Computed values

hydrogen interstitial (H_i) in amorphous InGaZnO4 (model 4 (168 atoms/cell)) was studied in HSE06 + transition-state theory with r2SCAN prefactors (remark: a learned potential made the glass; the activation energy is too high, to judge by measurements; the highest saddle's energy is only estimated), where its diffusion activation energy of the defect (charge state +1, 100–400 °C) equals 1.46 eV and its common logarithm of the pre-exponential diffusion constant D₀ in cm² s⁻¹, charge state +1, 100 to 400 °C equals -0.2.